{"compound": "anatase titania", "system": "+2.25% shear strain between [001] and [100]", "observed": "unstrained TiO2 (anatase, I41/amd): electron mass 1 m_e (smallest effective mass, slightly oxygen-deficient)", "method": "r2SCAN", "electron effective mass m* [m_0]": 0.63}
{"compound": "trigonal InBiSSe₂", "space_group": "#156", "method": "optB88-vdW", "remark": "doubtful", "electron effective mass m* [m_0]": 0.18}
{"compound": "trigonal CuNi₃Au₃In₃", "space_group": "#156", "method": "PBEsol", "cell volume per atom [Å^3/atom]": 17}
{"compound": "orthorhombic TiIr₂", "space_group": "#65", "method": "PET-MAD-S 1.6 (machine-learned potential)", "lowest zone-center optical phonon frequency (negative if imaginary) [cm-1]": 87.29}
{"compound": "Hf3TaAl2C2", "space_group": "P-3m1", "system": "P-3m1 order with 0% unlike pairs", "method": "r2SCAN", "average DOS within approximately ±0.4 eV of the Fermi level [states/eV per atom]": 0.303, "relative energy E_rel (reference: P3m1 ordering) [meV per atom]": 14.57}
{"compound": "triclinic C₄H₅N₃Se", "space_group": "#2", "system": "at 4.5 GPa", "method": "rev-vdW-DF2", "cell volume per atom [Å^3/atom]": 9}
{"compound": "monoclinic Si₂HCl₅", "space_group": "#14", "system": "+3.6% uniaxial strain along [001], other dimensions held", "method": "rVV10", "theoretical minimum vertical band gap [eV]": 4.689}
{"compound": "tetragonal Zn₃Be₂S₄Se", "space_group": "#119", "method": "r2SCAN", "hole effective mass mh* harmonically averaged over directions [m_0]": 0.447}
{"compound": "rhombohedral LaNi₁₂B₆", "space_group": "#166", "method": "r2SCAN", "remark": "without LO-TO splitting", "highest Γ-point phonon frequency [cm-1]": 621}
{"compound": "monoclinic ZrMo₂SnSe₈", "space_group": "#10", "system": "at 1 GPa", "method": "r²SCAN+rVV10", "d_max from Mo to its first coordination shell [Å]": 2.590, "relative change in volume ΔV/V0 [%]": -2.589}
{"compound": "trigonal Cu₂Au₂Sn", "space_group": "#156", "method": "PBEsol", "formation energy per atom [eV/atom]": -0.1}
{"compound": "tetragonal ZrGaMg₂", "space_group": "#139", "method": "PET-OMAD-S (machine-learned potential)", "G_Hill [GPa]": 17.53, "Young's modulus (Voigt–Reuss–Hill average) [GPa]": 47.86, "C11 [GPa]": 89.48, "C12 [GPa]": 88.88, "C13 [GPa]": 26.62, "C33 [GPa]": 86.23}